First-principles data

crystal	space group	functional	remark	Pugh's ratio B/G	longitudinal sound velocity [km/s]	sound velocity vT (shear mode) [km/s]	average sound velocity [km/s]	Debye temperature θD [K]	lower limit of lattice thermal conductivity [W/(m K)]
NaSi2O4(OH)·H2O	Fdd2	r²SCAN	-	1.67	6.12	3.53	3.92	529	1.5
Sc2Ga2Al3	C2/m	r²SCAN	metallic, and in good metals electrons carry most of the heat	1.47	6.47	3.86	4.28	488	1.2